Computed values

| Formula | Symmetry | measured | Method | Calculated VBM–CBM gap [eV] |
|---|---|---|---|---|
| magnesium titanate | P4mm | MgTiO3 (R-3): band gap = 3.7 eV (298 K) | LDA | 2.9 |
| PbZnSe2 | P3m1 | - | HSE06@PBE | 1.1 |